First-principles data

Crystal & Symmetry & Case & Functional & Remark & Density of states within about 0.4 eV of the Fermi level [states/eV per atom] \\
\hline
Ti₃Cu₂O & P4₁32 & neutral Ti monovacancy, calculated in a cell of 24 atoms & vdW-DF3-opt1 & - & 0.929 \\
MgScSe₂ & R3m & P-on-Se substitution (site 1 of 2), 1 out of 14 & DFT (r2SCAN) & - & 0.501 \\
PtPd₃In₄ & R3 & Cu-on-Pd substitution, 1 out of 12 & hybrid DFT (HSE06) & doubtful & 0.172 \\
TiMoGa & I4mm & - & DFT-PBEsol & - & 0.916 \\